DFT results

FrZnI$_{3}$ (0 1 0) in Cmc2$_{1}$, t$_{film}$ = 14.7 Å | hybrid DFT (HSE06) | E$_{vac}$ − E$_{VBM}$ 6.59 eV
TlCO2H in Pnna, (001) surface plane, film 5.8 angstroms in thickness | HISS+SOC | E$_{vac}$ − E$_{VBM}$ 7.61 eV
BeZn$_{3}$S$_{4}$ (1 0 0) in I$\bar{4}$2m, t$_{film}$ = 13.1 Å | DFT (r2SCAN) | E$_{vac}$ − E$_{VBM}$ 6.65 eV
SrCa$_{4}$O$_{5}$ (0 1 0) in C2/m, t$_{film}$ = 6.8 Å | DFT (PBEsol) | E$_{vac}$ − E$_{VBM}$ 3.59 eV
perovskite ZnGeO$_{3}$ (1 0 0) in Pnma, t$_{film}$ = 5.1 Å | MS-B86bl | E$_{vac}$ − E$_{VBM}$ 6.16 eV
InAlSe3, sheet | BLYP (remark: doubtful) | E$_{vac}$ − E$_{VBM}$ 5.96 eV
MgHgO$_{2}$ (0 0 1) in C2/c, t$_{film}$ = 8.0 Å | DFT (LDA) | E$_{vac}$ − E$_{VBM}$ 6.07 eV
AgCuO$_{2}$ (0 1 0) in P2$_{1}$/c, t$_{film}$ = 6.5 Å | DFT (LDA) | E$_{vac}$ − E$_{VBM}$ 5.66 eV
BaSi$_{2}$ (0 1 0) in C2/m, t$_{film}$ = 6.3 Å | DFT (r2SCAN) | E$_{vac}$ − E$_{VBM}$ 2.61 eV
PbCdSnTe3 in Imm2, (010) surface, 9.4 Å film | BEEF-vdW | E$_{vac}$ − E$_{VBM}$ 4.55 eV
CsKO (0 0 1) in C2/m, t$_{film}$ = 13.5 Å | DFT (PBEsol) | E$_{vac}$ − E$_{VBM}$ 2.02 eV
K$_{2}$NaI$_{3}$ (1 0 0) in Immm, t$_{film}$ = 4.8 Å | hybrid DFT (HSE06) | E$_{vac}$ − E$_{VBM}$ 6.52 eV
double perovskite Sr$_{2}$InNbO$_{6}$ (0 1 0) in P2$_{1}$/c, t$_{film}$ = 11.5 Å | DFT (r2SCAN) | E$_{vac}$ − E$_{VBM}$ 5.94 eV
Rb2PdO2 in Immm, (010) surface, 9.2 Å film | hybrid DFT (HSE06) | E$_{vac}$ − E$_{VBM}$ 3.66 eV
SrO$_{2}$ (1 0 0) in Cmcm, t$_{film}$ = 7.7 Å | DFT (PBEsol) | E$_{vac}$ − E$_{VBM}$ 4.09 eV
In$_{8}$Te$_{3}$Se$_{3}$S$_{2}$, 2D sheet | DFT (r2SCAN) (remark: doubtful) | E$_{vac}$ − E$_{VBM}$ 5.97 eV